First-principles data

Compound  Space group  Functional  Result
La3RuBi  P63/mmc  r2SCAN+rVV10  bare conduction-electron plasma energy E_p 2.97 eV; smallest principal Drude plasma energy ħω_p 2.65 eV; first (lowest) plasmon energy 10.50 eV; total solar absorptance of an opaque surface 47 %; daylight transmission at 10 nm thickness 22 %; width of the energy range where the principal components of Re ε differ in sign 0.00 eV
BaSrSi2  Amm2  DFT-r2SCAN  bare conduction-electron plasma energy E_p 2.04 eV; smallest principal Drude plasma energy ħω_p 1.12 eV; first (lowest) plasmon energy 11.20 eV; total solar absorptance of an opaque surface 62 %; daylight transmission at 10 nm thickness 36 %; width of the energy range where the principal components of Re ε differ in sign 0.00 eV
TaPd6Pt  I4/mmm  DFT-r2SCAN  bare conduction-electron plasma energy E_p 3.79 eV; smallest principal Drude plasma energy ħω_p 3.44 eV; first (lowest) plasmon energy 22.72 eV; quasi-static Q_LSPR (−ε_1/ε_2) at 633 nm 0.28; total solar absorptance of an opaque surface 35 %; daylight transmission at 10 nm thickness 16 %
SrIrInSn  R3m  DFT-r2SCAN  bare conduction-electron plasma energy E_p 4.80 eV; smallest principal Drude plasma energy ħω_p 4.03 eV; first (lowest) plasmon energy 11.95 eV; quasi-static Q_LSPR (−ε_1/ε_2) at 633 nm 0.24; total solar absorptance of an opaque surface 45 %; daylight transmission at 10 nm thickness 37 %